DFT results

[SevenNet-l3i5 (machine-learned potential)] Ga4PAsSb2 (space group R3m): atomic volume = 25.5 Å³/atom
[PET-OMat-S (machine-learned potential)] Mo1 N2 Ti1 (space group P6̄), uniaxial [112̄0] strain of +2%, laterally clamped: E(ε) − E(0) = 5.521 meV atom⁻¹, tension-positive uniaxial stress = 8.214 GPa
[MACE-MPA-0 (machine-learned potential)] ordered Ba₀.₅Sr₀.₅Al₄ (space group Cmmm): E_f = -0.23 eV per atom
[GW (G0W0 from PBE)] Al1 In2 N4 Y1 (space group P3m1): calculated direct gap E_g,dir = 1.214 eV
[DFT (PBE)] Cu1 F4 Na2 (space group P2₁/c), uniaxial [010] strain of +3%, laterally clamped: nearest-neighbor distance averaged over all atoms = 2.060 Å, minimum first-shell coordination distance d_min of Na = 2.335 Å, distance from Na to its farthest first-shell neighbor = 2.805 Å
[r²SCAN+rVV10] H2 O4 Se1 (space group P2₁2₁2₁) (remark: doubtful): orientationally averaged effective hole mass (harmonic average) = 4.434 m₀
[HSE06@PBE] K1 Nb1 O3 (space group P4mm): calculated E_g = 3.48 eV
[DFT (PBEsol)] 2H-SiC, under uniaxial strain of +2.4% in the [11̄00] direction: calculated E_g = 2.11 eV; vs lab value: unstrained SiC (2H, P63mc): band gap = 3.2 eV
[PW91] Cd1 Se2 Ta1 (space group P6̄m2): average DOS within approximately ±0.2 eV of the Fermi level = 0.601 states/eV per atom, average Fermi velocity = 4.127 10⁵ m/s
[r²SCAN+D3(BJ)-ATM] Cd1 O3 Sn2 (space group C2/m), under uniaxial strain of -2.4% in the [010] direction: orientationally averaged effective hole mass (harmonic average) = 1.479 m₀, E(ε) − E(0) = 5.095 meV atom⁻¹, tension-positive uniaxial stress = -3.920 GPa
[HSE06 hybrid DFT] CoBr2, sheet, on the lattice of CoCl2: largest atomic spin magnetic moment = 2.600 μ_B
[MACE-MPA-0+D3(BJ) (machine-learned potential)] Li2SbTaO6 (space group R3): bulk elastic modulus = 82 GPa